Crystal & Space group & System & Method & Result \\
\hline
CdAs2O6 & P-31m & at 600 K & r2SCAN & median velocity of phonons carrying heat along the worst-conducting direction 2.2 km/s; median lifetime of heat-carrying phonons along the direction of lowest thermal conductivity 5.4 ps \\
rhombohedral KLuS$_{2}$ (potassium lutetium sulfide) & R$\bar{3}$m & absolute temperature 600 K & r2SCAN & κ-weighted median phonon group velocity for transport along the most conductive direction 1.6 km/s; median τ$_{ph}$ (heat carriers, highest-κ direction) 5.1 ps \\
orthorhombic Rb$_{2}$Ni$_{3}$S$_{4}$ & Fmmm & absolute temperature 300 K & r2SCAN & median velocity of phonons carrying heat along the worst-conducting direction 1.2 km/s; median lifetime of heat-carrying phonons along the direction of lowest thermal conductivity 13 ps \\
monoclinic K$_{2}$SrCeSe$_{4}$ & P2/m & absolute temperature 300 K & r2SCAN+rVV10 & median velocity of phonons carrying heat along the worst-conducting direction 0.94 km/s; median lifetime of heat-carrying phonons along the direction of lowest thermal conductivity 11 ps \\
Si2Te & Cmcm & at 600 K & r2SCAN+rVV10 & median velocity of phonons carrying heat along the worst-conducting direction 1.1 km/s; median lifetime of heat-carrying phonons along the direction of lowest thermal conductivity 20 ps \\
monoclinic CuAuSe$_{2}$S$_{2}$ & P2$_{1}$/m & absolute temperature 300 K & r2SCAN & median velocity of phonons carrying heat along the worst-conducting direction 1.2 km/s; median lifetime of heat-carrying phonons along the direction of lowest thermal conductivity 47 ps \\
trigonal Mn$_{2}$PdO$_{6}$ & P$\bar{3}$1m & absolute temperature 600 K & r2SCAN+U+rVV10 & median velocity of phonons carrying heat along the worst-conducting direction 1.5 km/s; median lifetime of heat-carrying phonons along the direction of lowest thermal conductivity 13 ps \\
Y4N2S3 & C2/m & at 600 K & r2SCAN & median velocity of phonons carrying heat along the worst-conducting direction 2.1 km/s; median lifetime of heat-carrying phonons along the direction of lowest thermal conductivity 8.2 ps \\
monoclinic CuOsCl$_{6}$ & C2/m & absolute temperature 300 K & r2SCAN+rVV10 & median velocity of phonons carrying heat along the worst-conducting direction 1.1 km/s; median lifetime of heat-carrying phonons along the direction of lowest thermal conductivity 11 ps \\
monoclinic CaN & C2/m & absolute temperature 300 K & r2SCAN & κ-weighted median phonon group velocity for transport along the most conductive direction 2.8 km/s; median τ$_{ph}$ (heat carriers, highest-κ direction) 3.7 ps \\
α-sodium manganese(III) oxide & C2/m & absolute temperature 600 K & r2SCAN+U & κ-weighted median phonon group velocity for transport along the most conductive direction 3.7 km/s; median τ$_{ph}$ (heat carriers, highest-κ direction) 1.4 ps \\
rhombohedral RbTmO$_{2}$ & R$\bar{3}$m & absolute temperature 600 K & r2SCAN & median velocity of phonons carrying heat along the worst-conducting direction 1.7 km/s; median lifetime of heat-carrying phonons along the direction of lowest thermal conductivity 5.3 ps \\